Crystal & Symmetry & Case & Method & Remark & Result & experimental value \\
\hline
InGa3Al2N6 & P3m1 & neutral N vacancy (site 1 of 6), 36-atom cell, from the pure elements & DFT-PBE & - & formation energy 3.41 eV & - \\
MgGeCS & No. 25 & - & GLLB-SC & - & calculated widest gap near the Fermi level 1.716 eV; calculated gap between filled and empty levels 1.716 eV & - \\
ordered Hf$_{0.8}$Zr$_{0.2}$N(010) slab & No. 71 & 6.8 Å film & DFT-PBE & - & surface energy 1.44 J/m² & - \\
ordered In$_{0.4}$Ga$_{0.6}$As(100) slab & No. 5 & 18.5 Å film & PBE+D3 & - & electron affinity 3.72 eV & - \\
TaMoN$_2$ & No. 164 & - & DFT-r2SCAN & - & density of states within about 0.4 eV of the Fermi level 0.409 states/eV per atom & - \\
LiIn(110) slab & No. 221 & 4.7 Å film & r2SCAN+D4 & - & density of states within about 0.2 eV of the Fermi level 0.311 states/eV per atom & - \\
MgHgZnTe3 & Imm2 & (100) surface, 6.7 Å film & HSE06@PBE & - & ionization energy 5.58 eV & - \\
Li2PtF6 & P42/mnm & (001) surface, 9.2 Å film & PET-MAD-S 1.6 (machine-learned potential) & - & surface energy 0.42 J/m² & - \\
CuPt-ordered In$_{0.5}$Ga$_{0.5}$P(11$\bar{2}$0) slab & No. 160 & 6.0 Å film & PET-MAD-S 1.6 (machine-learned potential) & - & surface energy 0.79 J/m² & - \\
GeSc$_2$TiO$_6$ & No. 146 & - & DFT (LDA) & - & volume 11.4 Å³ per atom & - \\
Fe$_2$Co$_3$Ni$_3$ & No. 115 & Li$_\text{Ni}$ (next to 4 Co, 4 Fe and 4 Ni), 16.7% Li & WC & - & density of states within about 0.4 eV of the Fermi level 0.921 states/eV per atom; spin polarisation near the Fermi level -36.86 %; net spin moment of the cell 22.21 μB; largest spin moment on one atom 2.684 μB & - \\
antifluorite magnesium stannide(111) slab & No. 225 & 7.8 Å film & DFT-PBEsol & - & calculated band gap 0.45 eV & bulk Mg2Sn (Fm-3m): band gap = 0.36 eV (indirect) \\
VW$_3$Si$_8$ & No. 71 & - & DFT-PBE & - & lattice constant a 4.535 Å; lattice constant b 7.859 Å; lattice constant c 9.073 Å; density 8.496 g/cm³; mean distance to the nearest neighbour 2.586 Å; shortest distance between two atoms 2.569 Å & - \\
wurtzite mercury selenide(11$\bar{2}$0) slab & No. 186 & 8.7 Å film & PET-MAD-S 1.6 (machine-learned potential) & - & surface energy 0.18 J/m² & - \\
delta′-dititanium nitride & - & - & DFT (LDA) & - & density of states within about 0.2 eV of the Fermi level 0.412 states/eV per atom & - \\
Fe$_2$Ni & No. 139 & Vac$_\text{Fe}$ (q = 0), 27-atom cell, Ni-rich & DFT-r2SCAN & doubtful: it includes the strain energy of another functional's geometry & formation energy 1.82 eV & - \\